Task: estimate the r2SCAN result for the ruthenium niobium oxide RuNbO4 (Cmmm) (remark: the magnetic order is undecided).
Answer: net moment 0.20 μB per atom

Q: What does r2SCAN give for the chromium manganese boride CrMnB2 (Amm2)?
A: The net moment is 0.00 μB per atom.